First-principles data

scalar-relativistic ωB97M-V predicts that an isolated pair of neutral Cl and Cs atoms (lowest electronic state found, relative to the separate atoms) (remark: not checked against measurements) has an interaction energy at a separation of 0.25 Å of 9632.7 eV, an interaction energy at a separation of 0.3 Å of 6366.1 eV, an interaction energy at a separation of 0.35 Å of 4290.3 eV, an interaction energy at a separation of 0.4 Å of 3012.5 eV, an interaction energy at a separation of 0.45 Å of 2195.2 eV and an interaction energy at a separation of 0.5 Å of 1650.0 eV. harmonic transition-state theory on r²SCAN+rVV10//rev-vdW-DF2 predicts that the reaction Ru(chd)(CO)* → Ru(chd)* + CO* on Ru(0001) (chd: 1,3-cyclohexadiene) (remark: the same calculation in rev-vdW-DF2 missed its lab check on barriers) has a log10 k_fwd (s⁻¹) at 200 °C of 6.5, a log10 k_fwd (s⁻¹) at 300 °C of 7.8, a log10 k_fwd (s⁻¹) at 400 °C of 8.8 and a log10 of the reverse rate coefficient in s⁻¹ per surface site at 300 °C, for unit coverages of the reacting species of 8.4. DLPNO-CCSD(T)/CBS//B3LYP-D4 plus ωB97M-V/SMD solvation gives the Si(NH2)2F-NH2 + HF reaction in water (Si–N bond breaking, silicon nitride cluster model) (3 further explicit waters, etchant at 1 mol/L, associative path) (remark: this method missed its lab check) a Gibbs free energy of the reactant complex relative to the separated reactants at 25 °C of 18.8 kJ mol⁻¹, an activation free energy from the separated reactants to the first transition state (Si–F bond formation) at 25 °C of 25.4 kJ mol⁻¹, a Gibbs free energy of the first intermediate (adduct) relative to the separated reactants at 25 °C of -45.8 kJ mol⁻¹, a Gibbs free energy change from the separated reactants to the second intermediate, an adduct, at 25 °C of -46.5 kJ mol⁻¹, a ΔG of TS2 vs. separated reactants (Si–N cleavage, 25 °C) of -21.7 kJ mol⁻¹ and a Gibbs free energy of the product complex relative to the separated reactants at 25 °C of -127.6 kJ mol⁻¹. harmonic transition-state theory on optB88-vdW//rev-vdW-DF2 gives surface decomposition of C2H5* to C2H4* + H* on the Al termination of θ-CuAl2(001) (remark: the same calculation in rev-vdW-DF2 missed its lab check on barriers) a log10 k_fwd (s⁻¹) at 200 °C of 0.6, a log10 k_fwd (s⁻¹) at 300 °C of 2.8, a log10 k_fwd (s⁻¹) at 400 °C of 4.3 and a log10 of the reverse rate coefficient in s⁻¹ per surface site at 300 °C, for unit coverages of the reacting species of 4.0. LAK on r²SCAN geometries gives heavily silicon-doped GaAs (F-43m, 1.4×10²¹ dopant atoms/cm³ on 6.25% of the arsenic sites) (periodic array of neutral dopants, at the undoped r2SCAN lattice, no spin-orbit coupling) (remark: not checked against measurements) a doped-to-undoped band velocity ratio at the Fermi surface, corrected for supercell band folding of 1.02, a Bloch spectral weight of the unfolded band at the Fermi level E_F of 83 %, a Si band character at E_F of 8.1 % and a fraction of the band on the replaced host atom prior to doping, at the Fermi surface of 4.4 %. DFT-r2SCAN predicts that a freestanding (110) thin film (t = 1.9 nm) of ruthenium aluminide in No. 221 (9 atomic layers, 300 K, current along [001]) (remark: not checked against measurements; magnetic here, unlike the bulk, perhaps spuriously; functionals differ widely on its moments) has a ballistic conductance normalised to width of 28.8 G₀/nm, a ballistic conductance per unit cross-sectional area of 1.18 ×10¹⁵ S/m², an area-normalized ballistic conductance relative to bulk of 0.928, an electrical conductivity normalized to the bulk value for the same constant relaxation time of 0.753 and a G↑/(G↑ + G↓) in the ballistic limit (↑ = majority spin) of 50 %. HSE06 (partly with r²SCAN force constants) + T-matrix and Boltzmann transport predicts that H incorporated on the C sublattice in zinc-blende silicon carbide (charge +3, no free-carrier scattering, 1e20 defects/cm³) (remark: the same calculation in r2SCAN missed its lab check on dopants that give free carriers; the defect's scattering is probably a little low; from a small supercell, whose images affect the defect strongly; rough, as an atom is too loosely held to be harmonic) has a lattice thermal conductivity κ_L at room temperature including only the force-constant perturbation of the defect of 199 W/m·K. PBE0-D3(BJ)//ωB97X-D3(BJ) predicts that the gas-phase dissociation SrO → Sr + O (remark: not checked against measurements) has a BDE(0 K) of 4.23 eV. r²SCAN+rVV10 predicts that a zero-bias MIM junction of FE Hf0.5Zr0.5O2(001) (Pca2_1) with W(110) on both sides (8 cation planes thick, ordered alloy, bcc W strained to fit the film, abrupt single-domain model, polarization counted from cubic fluorite, with 1/2 O added for each outermost cation at its top interface, polarized toward the top interface, at the interface that the polarization points away from) (remark: not checked against measurements) has a density of atomic contacts across the interface between film-side Zr and electrode-side W of 13.9 per nm², a length of the shortest contact between zirconium in the film and tungsten in the electrode of 2.94 Å and an average Zr(film)–W(electrode) bond length of 3.40 Å. DFT-HSE06 predicts that N incorporated on the O sublattice adjacent to a missing O atom in hafnium silicate in No. 141 (charge 0, spin 1/2, about Cs symmetry, nucleus: Hf with 6 O at 2.05 to 2.26 Å and 1 N at 2.11 Å, 3.05 Å from the atom with the most spin) (remark: this charge is never the stable one; the isotropic part lacks core polarization) has an A_iso(¹⁷⁷Hf) of -15.9 MHz and a dipolar ¹⁷⁷Hf hyperfine coupling constant T (A∥ = a_iso + 2T) of 1.44 MHz. DFT-r2SCAN predicts that a Ga atom (bonded to 4 O; to 5 O without the defect; 3.62 Å from the defect) at interstitial H (charge +1; as a hydroxyl; nearest metals Ga at 2.3 Å, Zn at 2.4 Å, Ga at 2.7 Å, Zn at 2.9 Å and Ga at 3.6 Å) in amorphous 1:1:2 indium-gallium-zinc oxide (remark: not checked against measurements; a learned potential made the glass; without the cell's charged background, about 0.2 eV higher per unit of positive charge; with the core hole its sign may differ) has a ΔE_B(Ga 1s, initial state) with respect to the pristine-film Ga average of -0.13 eV and an initial-state Ga 1s core-level binding energy shift relative to the same atom in the defect-free structure of 0.08 eV. r²SCAN on r²SCAN+rVV10 geometries gives a surface Mo atom (bonded to O and 10 Mo, and to O of the adsorbate; 1.1 Å below the adsorbate-free surface's top heavy atom; one of 4 alike) beside reacted H2O2 (split into 2 × OH (on Mo)) on Mo(110) slab with a p(2×1) array of O adatoms in threefold-coordinated hollows (½ monolayer) (coverage 0.89 per nm²) (remark: other products may be lower) a ground-state q_Bader(Mo) of 0.54 e, a Bader charge of Mo with the core hole (hole charge included) of 0.09 e and a range of initial-state Mo 3d5/2 core-level shifts among like atoms (max − min) of 0.07 eV. rev-vdW-DF2 predicts that Mo(CO)3 adsorbed on Si-terminated t-MoSi2(112) has a nearest-neighbour Mo_ads–Si_surf distance of 2.69 Å, a minimum Mo(ads)-Mo(surf) bond distance of 3.31 Å, a Mo–C bond length in the adsorbate of 2.00 Å and a C–O bond length in the adsorbate of 1.16 Å. DFT (LDA) gives wurtzite Al0.75Sc0.25N with Lu on 4.17% of the cation sites (stress-free, one quasi-random Al34Sc12Lu2N48 cell, uniform polarization reversal through the layered hexagonal structure) (remark: not checked against measurements) an energy barrier to polarisation reversal, ΔE_b of 80.6 meV per formula unit, a relative energy of the reversed state (initial state = 0, dopants not redistributed) of 6.3 meV per formula unit and a P_s along c (ΔP/2) of 113.5 μC/cm2. r²SCAN+rVV10 gives the ligand transfer F* + AlCl(CH3)2 → Cl* + AlF(CH3)2, which hands Cl to a top Hf atom (originally bonded to 5 F and 3 O) on fluorinated monoclinic HfO2(-111), with 18.3 F per nm² (1.31 nm² cell) (remark: the starting site has a lower form; the surface is metastable, as it has a lower form) a q_TS(F) of the reacting atom (Bader) of -0.83 e, a q_TS(Al) of the reacting atom (Bader) of 2.43 e and a q_TS(Cl) of the reacting atom (Bader) of -0.67 e. transition-state theory on r²SCAN+rVV10 gives the reaction Ru(EtCp)2 → C14H17Ru* + H* (by C-H scission; Ru(EtCp)2 = bis(ethylcyclopentadienyl)ruthenium) at a full inhibitor layer of acetic acid (bound by AcOH + OH* → C2H3O2* + H2O; 5.6 per nm²) on Cu2O(100) with bridging OH at an areal density of 5.6/nm², standing in for copper's native oxide (1.43 nm² cell, gas at 10 Pa) (remark: not checked against measurements; a higher saddle may lie on the way; other bonds change too; the product can fall back, so it assumes a further step that takes 1 s; with estimated vibrations) a base-10 logarithm of the per-site net rate in s⁻¹ at 150 °C, assuming no competing reactions of -29.6, a base-10 logarithm of the per-site net rate in s⁻¹ at 250 °C, assuming no competing reactions of -26.6 and a base-10 logarithm of the per-site net rate in s⁻¹ at 350 °C, assuming no competing reactions of -24.5.